DFT results

Within DFT-HSE06, N on O's site with added H near the interface of amorphous Al2O3 on bixbyite In2O3(001) (0.1 Å into the bixbyite In2O3 from interface 1) (remark: one site in one model; the passivant doesn't stay bonded at the defect; includes a wider rearrangement of the stack; this method missed its lab check) is found to have a thermodynamic charge transition level ε(+4/0) above the valence-band maximum of bixbyite In2O3 of 1.16 eV.